r2SCAN predicts that polar o-phase HfO2 (Pca2_1) doped with Mg on 3.12% of cation sites, with 1.56% of the O sites vacant for charge compensation and a further 1.56% vacant uncompensated (fully relaxed, one Hf31MgO62 special quasirandom structure (SQS), single-domain, x_1 along the long axis and x_3 along P, with P referenced to fluorite) (remark: not checked against measurements) has a stress-form piezoelectric constant (e33) of -1.23 C/m2, a stress-form piezoelectric constant (e31) of -1.58 C/m2, a stress-form piezoelectric constant (e32) of -1.33 C/m2, a stress-form piezoelectric constant (e15) of -0.27 C/m2 and a stress-form piezoelectric constant (e24) of 0.63 C/m2.